{"formula": "Ti2Mo", "sg": "I4/mmm", "case": "Hf substituting for Ti, 1 in 18", "xc": "optB88-vdW", "remark": "doubtful: it includes the strain energy of another functional's geometry", "substitutional energy [eV]": 0.12}
{"formula": "Ca2Ga2O5", "sg": "#46", "case": "substitutional Mn on the Ca site, 1 in 8", "xc": "DFT-HSE06", "substitutional energy [eV]": 2.88}
{"formula": "orthorhombic lanthanum lutetium oxide", "case": "substitutional Y on the Lu site, 1 in 8", "xc": "DFT-PBEsol", "substitutional energy [eV]": 0.05}
{"formula": "Sc2AuAg3", "sg": "#99", "case": "substitutional Ga on the Au site, 1 in 4", "xc": "r²SCAN+SOC", "remark": "doubtful", "substitutional energy [eV]": 0.79}
{"formula": "Pt4Ni2GeSi2", "sg": "Pm", "case": "In substituting for Si (site 2 of 2), 1 in 8", "xc": "DFT-r2SCAN", "substitutional energy [eV]": 1.79}
{"formula": "beta-W-type Nb3In", "case": "substitutional Al on the In site, 1 in 8", "xc": "DFT-HSE06", "substitutional energy [eV]": -0.83}
{"formula": "LaPdSi", "sg": "#198", "case": "substitutional Sr on the La site, 1 in 8", "xc": "SevenNet-l3i5 (machine-learned potential)", "substitutional energy [eV]": 0.42}
{"formula": "Y2Pd3RhGe4", "sg": "#21", "case": "substitutional Ni on the Pd site (4-fold site), 1 in 9", "xc": "DFT-r2SCAN", "substitutional energy [eV]": 0.38}
{"formula": "Nb4W2C5", "sg": "#5", "case": "substitutional P on the C site (site 4 of 5), 1 in 15", "xc": "MACE-MPA-0 (machine-learned potential)", "substitutional energy [eV]": 0.83}
{"formula": "Ga2GeO5", "sg": "Pnnm", "case": "S substituting for O (site 2 of 4), 1 in 20", "xc": "MS-B86bl", "remark": "doubtful: it includes the strain energy of another functional's geometry", "substitutional energy [eV]": 3.18}
{"formula": "In7Te10", "sg": "#155", "case": "substitutional Cu on the Te site (site 4 of 5), 1 in 20", "xc": "PET-OMat-S (machine-learned potential)", "substitutional energy [eV]": 2.60}
{"formula": "ZrMnFeP2", "sg": "#119", "case": "substitutional Hf on the Zr site, 1 in 5", "xc": "DFT-PBEsol", "substitutional energy [eV]": 0.30}